GGA-PBEsol gives O8 P2 Sr1 V1 (#12) a B_0 of 72 GPa. PET-MAD-S 1.6+D3(BJ) (machine-learned potential) predicts that In2SeS (R3m) has a B_0 of 31 GPa. BEEF-vdW predicts that RbKCaH4 (I4mm) has a B_0 of 18 GPa. HSE predicts that Na1 Pd2 (#227) has a B_0 of 83 GPa.